β-Si3N4(0001) with 6.0 OH and 6.0 NH per nm², etch step (*N)2(*NH)Si(OH) + HF(g) + H2O(g) → (*N)(*NH)SiF(OH) + *NH + H2O(g) (HF breaking the Si-N back bond (to *N), with H2O as the proton's relay), 1.50 nm² cell
functional: r²SCAN+rVV10
remark: the surface is metastable, as it has a lower form
zero-point correction to the co-adsorption energy of both molecules before reaction: 0.17 eV
zero-point correction to the reaction energy (from the separated reactants to the separated products): 0.11 eV

(101) surface of α-cristobalite SiO2 with a single-silanol density of 4.9 nm⁻², etch step (*NH)2(*O)SiF + HF(g) + HF(g) → (*NH)2SiF2 + *OH + HF(g) (HF breaking the Si-O back bond, with a second HF as the proton's relay; NH in place of two of the site's O neighbours), cell area 1.63 nm²
functional: r²SCAN+rVV10
zero-point correction to the co-adsorption energy of both molecules before reaction: 0.16 eV
zero-point correction to the reaction energy (from the separated reactants to the separated products): 0.09 eV